r2SCAN run on Ni₃In₄ (C2/m) finished: enthalpy of formation = -0.13 eV per atom
optB88-vdW run on TaNi₃ (P6₃/mmc), molybdenum-on-tantalum substitution, 1/6 substitution (remark: doubtful: it includes the strain energy of another functional's geometry) finished: substitution energy = 1.19 eV
HSE06 run on CsLiHgTe2 (I-4m2), Sb substituting for Hg, 1 in 5 (remark: doubtful: it includes the strain energy of another functional's geometry) finished: substitution energy = 1.77 eV
PBEsol run on Y₄Ru₂Ag, thin film exposing the (0001) face, ≈8-Å-thick layer with the outermost Y substituted by Gd, indices in the ordered crystal's lattice basis finished: density of states N(E) averaged over approximately EF ± 0.2 eV = 0.845 states/eV per atom, spin polarisation in the vicinity of the Fermi level = -25.42 %, max. atomic spin moment ms = 6.963 Bohr magnetons
MACE-MPA-0 (machine-learned potential) run on ScPt₃Al₂ (P6₃/mmc), neutral scandium monovacancy, 48-atom supercell, elemental reference states finished: formation energy E_f = 3.61 eV
PBEsol run on TaWMo₄ (Cmmm) finished: θD from the mean sound velocity = 409.5 K
HSE06 run on Li₂BaMg₂Si₂(10-10) surface (R-3m), thickness t = 3.9 Å finished: calculated electronic band gap = 0.00 eV
SOGGA run on HfZrSiGeO8 (I-4m2) finished: calculated electronic band gap = 4.89 eV
LDA run on Hf₄Zr₂GaBi₂ (Amm2) finished: calculated electronic band gap = 0.00 eV
vdW-DF-cx run on Au₇CuAl₂ (I4/mmm), neutral copper-on-gold antisite defect (11-fold site), 30-atom supercell finished: density of states N(E) averaged over approximately EF ± 0.4 eV = 0.310 states/eV per atom
PBEsol run on GaMoO₄F (P4/nmm) finished: reciprocal of the direction-averaged inverse hole effective mass = 2.340 m_e, Hill shear modulus = 47.24 GPa, modulus of elasticity (Hill average) = 122.8 GPa, C11 = 220.6 GPa, C12 = 77.22 GPa
PET-OMAD-S (machine-learned potential) run on Ir4Sb4SeS3 (R3) finished: vt (polycrystal) = 2.841 km/s, θD from the mean sound velocity = 354.5 K
r2SCAN run on TaNi₂Al₅(100) surface (I4/mmm), thickness t = 7.9 Å finished: surface energy = 1.88 J/m^2
SCAN+rVV10 run on L12 TaCo3 (Pm-3m), Mo substituting for Ta, 1 in 8 (remark: doubtful: it includes the strain energy of another functional's geometry) finished: substitution energy = 1.03 eV
PBEsol run on CuZn2P2O8 (P-1), neutral Zn vacancy, 26-atom cell finished: net spin magnetic moment per cell = 0.000 Bohr magnetons, max. atomic spin moment ms = 0.000 Bohr magnetons
HSE06 run on TaW₃SSe₇ (P3m1), neutral selenium monovacancy (site 6 of 7), 36-atom supercell finished: density of states N(E) averaged over approximately EF ± 0.4 eV = 0.169 states/eV per atom
r2SCAN run on ScRu₂Bi(110) surface (Fm-3m), thickness t = 9.1 Å finished: mean nearest-neighbor separation = 2.702 Å, film thickness (nucleus to nucleus) = 7.238 Å, shortest interatomic distance = 2.626 Å
r2SCAN+D3(BJ) run on CsAcS₂ (R-3m), chlorine-on-sulfur substitution, 1/14 substitution (remark: doubtful) finished: net spin magnetic moment per cell = 0.000 Bohr magnetons, max. atomic spin moment ms = 0.000 Bohr magnetons
OFR2 run on Ir4InSe8 (I-4m2) finished: density of states N(E) averaged over approximately EF ± 0.4 eV = 0.517 states/eV per atom
r2SCAN+rVV10 run on Fe₃Co₈Ga₅ (R-3m), neutral iron monovacancy (site 1 of 2), 48-atom supercell, elemental reference states (remark: doubtful: it includes the strain energy of another functional's geometry) finished: formation energy E_f = 3.32 eV
MS-PBEl run on Sr₂Cu₂ZnO₂S₂(100) surface (I4/mmm), thickness t = 6.0 Å finished: E_vac − E_CBM = 3.09 eV
LDA run on SrAu₂ZnSn (I-4m2), aluminum-on-zinc substitution, 1/5 substitution (remark: doubtful: it includes the strain energy of another functional's geometry) finished: substitution energy = -0.48 eV
PBEsol run on TiMoAl4 (Imma), (110) surface, 8.2 Å film finished: density of states N(E) averaged over approximately EF ± 0.2 eV = 0.774 states/eV per atom, max. atomic spin moment ms = 0.000 Bohr magnetons
PBEsol run on Li₂ZrO₃(100) surface (Cmmm), thickness t = 8.4 Å finished: surface energy = 0.87 J/m^2
PBEsol run on Ni2Pd2Cu (Cmcm) finished: average distance between Ni and its 12 nearest neighbours = 2.601 Å
HSE06 run on MgY₄Rh₅ (P4/mmm), titanium-on-yttrium substitution (14-fold site), 1/16 substitution finished: substitution energy = 0.49 eV
LDA (VWN) run on Mn3FeB4 (Pm), Pt substituting for Fe, 1 in 4 finished: density of states N(E) averaged over approximately EF ± 0.4 eV = 0.643 states/eV per atom, spin polarisation in the vicinity of the Fermi level = -5.66 %, net spin magnetic moment per cell = 24.41 Bohr magnetons, max. atomic spin moment ms = 1.690 Bohr magnetons
rVV10 run on HfZr₂TiSe₈ (P3m1), phosphorus-on-selenium substitution (site 7 of 8), 1/32 substitution finished: density of states N(E) averaged over approximately EF ± 0.4 eV = 0.257 states/eV per atom
sX-LDA run on MgF2 (Pbcn), (010) surface, 11.1 Å film finished: E_vac − E_CBM = 2.12 eV
PBEsol run on beta-MoB₂ (R-3m), sodium-on-molybdenum substitution, 1/8 substitution finished: density of states N(E) averaged over approximately EF ± 0.4 eV = 0.256 states/eV per atom
rMS-RPBEl run on SbAsSSe₂ (Cm) finished: reciprocal of the direction-averaged inverse hole effective mass = 0.453 m_e, median optical excitation energy = 2.568 eV
HISS run on Hf₄TiC₂N₃ (Immm), chlorine-on-carbon substitution, 1/6 substitution finished: density of states N(E) averaged over approximately EF ± 0.4 eV = 0.258 states/eV per atom